Simulation summary

Formula & Symmetry & Case & Theory & Surface energy [J/m²] \\
\hline
NaMoSbO5 & P2_1/c, no. 14 & (120)-oriented surface, outermost layer O, subsurface O, Mo, Na, O, O and SbO & r²SCAN & 0.36 \\
YIrAl & Pnma, no. 62 & (001)-oriented surface, outermost layer Y, subsurface Ir & r²SCAN & 1.64 \\
omega-Hf & - & (10-10)-oriented surface, outermost layer Hf, subsurface Hf & r²SCAN & 2.28 \\
La2MgRuO6 & R-3, no. 148 & (0001)-oriented surface, outermost layer a half-occupied layer of Mg, subsurface LaO3 & r²SCAN & 1.45 \\
ScTi2Cu4 & I4/mmm, no. 139 & (110)-oriented surface, outermost layer ScTi2Cu4, subsurface ScTi2Cu4 & r²SCAN & 1.70 \\
NaLaNiWO6 & P2_1/m, no. 11 & (010)-oriented surface, outermost layer a half-occupied layer of O, subsurface NaLaNiWO2 & r2SCAN+U & 1.09 \\
Li5NbO5 & C2/m, no. 12 & (001)-oriented surface, outermost layer a half-occupied layer of Li, subsurface Li and O & r²SCAN & 0.77 \\
SrCo2Sn8 & Cccm, no. 66 & (010)-oriented surface, outermost layer a half-occupied layer of Sn, subsurface 2 Sn and Sn & r²SCAN & 0.60 \\